compound & system & theory & remark & result \\
\hline
CF2(ads) on bare α-phase MoO3(010) & molecularly adsorbed at 0.77 per nm² & r2SCAN+rVV10 & electrons probably enter the slab's conduction band, so it's sensitive to the cell and method & net atoms-in-molecules (Bader) charge on the adsorbate 1.07 e; vacuum level shift upon adsorption 0.05 eV \\
SiH3Cl adsorbed on fluorinated monoclinic HfO2(-111), with 18.3 F per nm² & coverage 0.76 per nm², intact & r2SCAN+rVV10 & the surface is metastable, as it has a lower form & net atoms-in-molecules (Bader) charge on the adsorbate 0.06 e; vacuum level shift upon adsorption -0.40 eV \\
SiOC(CF3)(CHC(CF3)(O)) adsorbed on the Cu(111) surface & - & rev-vdW-DF2 & some starts fell apart, so it may be short-lived & net QTAIM charge on the adsorbate -0.51 e; work function change upon adsorption at one adsorbate per 1.41 nm² 0.31 eV; highest unscaled harmonic adsorbate frequency ω_max 3096 cm^-1 \\
PhSH adsorbed on amorphous SiO2 with 4.1 F per nm² & molecularly adsorbed at 0.69 per nm² & r2SCAN+rVV10 & one small patch, and a learned potential made the glass; the surface is metastable, as it has a lower form & net atoms-in-molecules (Bader) charge on the adsorbate 0.05 e; vacuum level shift upon adsorption -0.18 eV \\
N2 on Ru(0001) with 9.8 preadsorbed NH per nm² & periodic surface cell of 1.02 square nanometres & rev-vdW-DF2 & the layer rearranges into a higher form than its reference, and a lower one may exist & net QTAIM charge on the adsorbate -0.35 e; adsorbate-induced work function change 0.35 eV; highest unscaled harmonic adsorbate frequency ω_max 2055 cm^-1 \\
Ir(111) with adsorbed SiH2Cl & - & rev-vdW-DF2 & - & net QTAIM charge on the adsorbate 0.49 e; work function change upon adsorption at one adsorbate per 1.03 nm² -0.32 eV; highest unscaled harmonic adsorbate frequency ω_max 2142 cm^-1 \\
BCl3 adsorbed on amorphous Al2O3 with 7.2 F per nm² & coverage 0.90 per nm², intact & r2SCAN+rVV10 & partly dissociated, with a bond stretched by over 18%; one small patch, and a learned potential made the glass; the surface is metastable, as it has a lower form; at best metastable, as a reacted form is lower in r2SCAN+rVV10; a bond of the surface opens & net atoms-in-molecules (Bader) charge on the adsorbate 0.00 e; vacuum level shift upon adsorption 0.16 eV \\
Ni(iPr-amd)2 adsorbed on Al/Ni-terminated NiAl(110) precovered with 2.4 CH3 per nm² & 1.64 nm² cell, iPr-amd: N,N'-diisopropylacetamidinate & rev-vdW-DF2 & - & net QTAIM charge on the adsorbate -0.38 e; adsorbate-induced work function change -1.47 eV; highest unscaled harmonic adsorbate frequency ω_max 3075 cm^-1 \\
adsorbed PH3 on a fluorinated monoclinic ZrO2 (-111) surface carrying 18.0 F atoms per nm² & molecularly adsorbed at 0.75 per nm² & r2SCAN+rVV10 & the surface is metastable, as it has a lower form; a bond of the surface opens & net atoms-in-molecules (Bader) charge on the adsorbate 0.16 e; vacuum level shift upon adsorption -0.47 eV \\
Ti(C6H6) adsorbed on Al-terminated γ-TiAl(110) & - & rev-vdW-DF2 & - & net QTAIM charge on the adsorbate 0.37 e; work function change upon adsorption at one adsorbate per 1.37 nm² -0.44 eV; highest unscaled harmonic adsorbate frequency ω_max 3110 cm^-1 \\
Al(CH3) adsorbed on Al-terminated θ-CuAl2(001) & - & rev-vdW-DF2 & - & net QTAIM charge on the adsorbate 0.37 e; work function change upon adsorption at one adsorbate per 1.46 nm² 0.06 eV; highest unscaled harmonic adsorbate frequency ω_max 3025 cm^-1 \\
Hf(OMe)4 adsorbed on amorphous Si2N2O with 1.7 NH2, 3.4 OH and 3.4 NH per nm² & molecularly adsorbed at 0.85 per nm² & r2SCAN+rVV10 & one small patch, and a learned potential made the glass; the surface is metastable, as it has a lower form & net atoms-in-molecules (Bader) charge on the adsorbate 0.01 e; vacuum level shift upon adsorption -0.36 eV \\